Computed values

[r2SCAN+U+rVV10] triclinic GeW2O7 (P-1): ΔHf = -2.02 eV atom⁻¹
[r2SCAN+rVV10] monoclinic Nb2Ag2S5 (P21/m): ΔHf = -0.85 eV atom⁻¹
[DFT-r2SCAN] rhombohedral Os2Ru2Ti3Sb2 (R-3m): ΔHf = -0.55 eV atom⁻¹
[DFT-r2SCAN] tetragonal CoSrN (P42/mmc): ΔHf = -0.58 eV atom⁻¹
[HSE06+D3] InTaS4 (P2/c): ΔHf = -0.80 eV atom⁻¹
[r2SCAN+rVV10] monoclinic Hf2Se5 (P21/m): ΔHf = -1.33 eV atom⁻¹
[DFT-r2SCAN] CrPt5Ge6 (P21/m): ΔHf = -0.41 eV atom⁻¹
[r2SCAN+U+rVV10] Ga2SnVO4 (P3): ΔHf = -1.86 eV atom⁻¹
[DFT-r2SCAN] tetragonal CrMoTaC (P4/nmm): ΔHf = -0.01 eV atom⁻¹
[DFT-r2SCAN] Y2RuO5 (I4/m): ΔHf = -2.82 eV atom⁻¹
[DFT-HSE06] orthorhombic Fe2Ba2O5 (Ama2): ΔHf = -2.25 eV atom⁻¹
[HSEsol] tetragonal AlLiGeSe4 (I-4): ΔHf = -0.83 eV atom⁻¹
[r2SCAN+U] triclinic Fe4Bi6O15 (P1): ΔHf = -1.46 eV atom⁻¹
[DFT-r2SCAN] monoclinic RhMo4B4 (C2/m): ΔHf = -0.46 eV atom⁻¹
[r2SCAN+rVV10] Cu3VS3 (P42/mnm): ΔHf = -0.51 eV atom⁻¹
[r2SCAN+rVV10] orthorhombic Zn3O5C (Pbam): ΔHf = -1.58 eV atom⁻¹
[DFT-r2SCAN] monoclinic MoGa2O6 (C2): ΔHf = -2.04 eV atom⁻¹
[r2SCAN+rVV10] rhombohedral InSbS (R-3m): ΔHf = -0.42 eV atom⁻¹
[r2SCAN+U] monoclinic GaCoSr2O5 (Cc): ΔHf = -2.39 eV atom⁻¹
[r2SCAN+rVV10] triclinic IrSi2O6 (P-1): ΔHf = -2.22 eV atom⁻¹
[DFT-r2SCAN] monoclinic IrNi6 (C2), non-spin-polarized: ΔHf = 0.07 eV atom⁻¹
[DFT-r2SCAN] cubic BeMn4 (Pm-3m): ΔHf = 0.41 eV atom⁻¹
[r2SCAN+rVV10] Ni2Sb2Te5 (P-3m1): ΔHf = -0.17 eV atom⁻¹
[DFT-r2SCAN] orthorhombic Ta4B3 (Pmmn): ΔHf = -0.76 eV atom⁻¹
[r2SCAN+rVV10] orthorhombic Cu2CSe3 (Cmc21): ΔHf = -0.08 eV atom⁻¹
[DFT-r2SCAN] hexagonal MnTi4C3 (P63/mmc): ΔHf = -0.77 eV atom⁻¹
[DFT-r2SCAN] triclinic Ga2SrBaSe5 (P-1): ΔHf = -1.47 eV atom⁻¹
[DFT-r2SCAN] tetragonal Al2Be3Rh4Co2 (I4mm): ΔHf = -0.68 eV atom⁻¹
[r2SCAN+rVV10] tetragonal CrYbSb (P4/nmm): ΔHf = -0.69 eV atom⁻¹
[DFT-r2SCAN] hexagonal Ga3Zr5Ac (P6/mmm): ΔHf = -0.19 eV atom⁻¹
[r2SCAN+rVV10] monoclinic RuHgCu2Se4 (P21): ΔHf = -0.27 eV atom⁻¹
[DFT-HSE06] monoclinic ordered CaMg0.5Zn0.5AsCl (P21/m): ΔHf = -1.52 eV atom⁻¹